Computed values

At the hybrid DFT (HSE06) level, an O vacancy plus added NH near the interface between amorphous HfO2 and the amorphous InGaZn4O7 beneath it (0.2 Å from interface 1 on the amorphous HfO2 side) (remark: one site in one model; the defect moves or rebonds away from this site; a lower structure may be missing; the passivant doesn't stay bonded at the defect; a nearby site is lower; a lower state of another sort isn't counted; includes a wider rearrangement of the stack; an unsure charge correction; not checked against measurements) shows a BE w.r.t. free NH radical (E_F at amorphous InGaZn4O7 VB maximum, positive = bound) of 6.54 eV.

According to DFT (r2SCAN), a Ga atom (bonded to 4 O; 3.78 Å from the defect) at interstitial H (charge +1; as a hydroxyl; nearest metals Ga at 2.3 Å, Zn at 2.4 Å, Zn at 2.4 Å, Ga at 2.7 Å and Zn at 2.7 Å) in amorphous mixed oxide of indium, gallium and zinc in the atomic proportions 1:3:2 (remark: not checked against measurements; a learned potential made the glass; without the cell's charged background, about 0.2 eV higher per unit of positive charge; with the core hole its sign may differ) has a Ga 1s binding energy shift without final-state effects, relative to the Ga average in the defect-free film of 0.30 eV and an initial-state Ga 1s core-level shift (CLS) from the same atom's binding energy in the pristine structure of 0.05 eV.

According to ωB97M-V/C-PCM//B3LYP-D4, the aqueous cleavage of the B-O bond of B(OH)2-OSi(OH)3 (a cluster model of borosilicate glass) by H3PO4 (4 further explicit waters, etchant at 1 mol/L, associative path) (remark: this method missed its lab check) has a ΔG(separated reactants → product complex) at 25 °C of 36.0 kJ/mol.

At the harmonic transition-state theory on RPBE//rev-vdW-DF2 level, the reaction SiH3CH3* → SiH2CH3* + H* on Co/Si-terminated CoSi(100) precovered with 3.2 Me-amd per nm² (1.56 nm² cell, Me-amd: N,N'-dimethylacetamidinate) (remark: the layer has a lower arrangement that the search missed) shows a log10 γ (reaction probability per gas-phase collision with the surface, no blocking by the layer, 300 °C) of -18.5.

According to DFT (r2SCAN), a Zn atom (bonded to 4 O; 3.69 Å from the defect) at interstitial H (charge -1; as H on metal; nearest metals In at 1.8 Å, Zn at 2.4 Å, Zn at 2.5 Å, In at 2.8 Å and Zn at 3.0 Å) in amorphous mixed oxide of indium, gallium and zinc in the atomic proportions 2:1:3 (remark: such values missed their lab check; a learned potential made the glass; usually not the lowest form at this charge) has a nuclear quadrupole coupling constant C_Q of ⁶⁷Zn of -26.6 MHz and an EFG asymmetry parameter η of 0.77.

According to PBE0-D3(BJ)//ωB97X-D3(BJ), the gas-phase protolysis IrF6 + (CH3)2NNH2 → Ir(CH3N(CH3)NH)F5 + HF (remark: the same calculation in ωB97M-V missed its lab check on activation energies; strong spin-orbit coupling is left out) has a quartet-path enthalpy barrier at 298 K measured from the separated reactants of -71.5 kJ/mol.

According to ωB97M-V//r2SCAN+rVV10, the reaction Hf* + 4 F* + 3 CH4(g) → Hf vacancy + HfF(CH3)3(g) + 3 HF(g) at a top Hf atom (originally bonded to 6 F) on HfF4(-111) surface (cell area 1.78 nm²) (remark: r2SCAN+rVV10 missed its lab check on which materials etch) has an energy of the overall reaction per atom removed of 9.97 eV.

At the rev-vdW-DF2//r2SCAN+rVV10 level, the etch step (*Ge)(*Si)SiCl2 + Cl2(g) → (*Ge)SiCl3 + *SiCl (Cl2 breaking the Si-Si back bond; once the site has reacted with 1 Cl2; Ge in place of one of the site's Si neighbours) on Si(100)(2×1) with two Cl atoms per dimer (one on each Si) (in-plane cell area of 1.18 nm²) (remark: not checked against measurements; includes the strain of a crowded layer) shows a product energy relative to the separated reactants of -2.22 eV and a reaction energy from separated reactants to product at the most favorable site found of -2.55 eV.